| crystal | space group | method | remark | configurational energy relative to the ordered P-3m1 structure containing 67% unlike pairs [meV/atom] |
|---|---|---|---|---|
| Ti3Ru4Ni2Al3 | P3m1 | OFR2 | doubtful: it includes the strain energy of another functional's geometry | 4.866 |